Simulation summary

A sheet of LiSbSe2 (+2% biaxial strain in its plane) was studied in MACE-MPA-0+D3(BJ) (machine-learned potential), where its lowest optical-branch frequency at the BZ center (negative for an imaginary mode) equals -30.43 cm-1.
In2Ru3Mn3C2 (#99) was studied in MACE-MPA-0 (machine-learned potential), where its volume equals 13.4 Å³/atom.